First-principles data

6H-silicon carbide (P6<sub>3</sub>mc, #186), Si self-interstitial by r2SCAN with HSE06 band edges (remark: further charges may be stable) -> charge-state transition level (+4/+2) referenced to the VBM 1.25 eV, charge-state transition level (+4/+2) under the CBM 1.67 eV, charge-state transition level (+2/+1) referenced to the VBM 2.49 eV, charge-state transition level (+2/+1) under the CBM 0.42 eV, charge-state transition level (+1/0) referenced to the VBM 2.50 eV, charge-state transition level (+1/0) under the CBM 0.41 eV
tetragonal Ag<sub>2</sub>MgS<sub>4</sub>Si (I-4, #82), Si vacancy by HSE06 (remark: further charges may be stable) -> charge-state transition level (-2/-3) referenced to the VBM 2.22 eV, charge-state transition level (-2/-3) under the CBM 0.71 eV, charge-state transition level (-3/-4) referenced to the VBM 2.46 eV, charge-state transition level (-3/-4) under the CBM 0.47 eV